First-principles data

Ga₅As₄Sb [I-4m2], neutral Sb_Ga defect (site 2 of 3), 30-site supercell, all Δμ = 0 relative to the elemental phases by PBEsol -> formation energy 2.33 eV
VMoPd [P4/nmm] by HSE06 -> volume 14.5 Å³/atom
Zr2Pt2GaBi [I-42d], Zn substituting for Ga, 1 in 4 by HSE06 -> computed widest gap near the Fermi level 1.107 eV, computed gap between filled and empty levels 0.000 eV
TaCo₃ [I4/mmm], (100) surface, 7.2 Å slab by PBEsol -> mean distance to the nearest neighbour 2.474 Å, distance between the film's outermost nuclei 5.416 Å, shortest distance between two atoms 2.433 Å
Ti₄MoC₄ [I4/m], (001) surface, 8.6 Å slab by PET-OMAD-S (machine-learned potential) -> surface energy 1.92 J/m2
VTe₄, free-standing 2D crystal by HSE06 (remark: doubtful: the moment doesn't fit the electron count, so bands are partly filled on this k-mesh) -> computed gap between filled and empty levels 0.000 eV, largest spin moment on one atom 2.084 μB
α2-Ti₃Al, Cd_Ti defect, 1-in-18 replacement by HSE06 (remark: doubtful: it includes the strain energy of another functional's geometry) -> substitution energy 0.93 eV
Ba₂IrCuO₆ [Fm-3m], Ag_Cu defect, 1-in-4 replacement by vdW-DF2 (remark: doubtful: it includes the strain energy of another functional's geometry) -> substitution energy 0.78 eV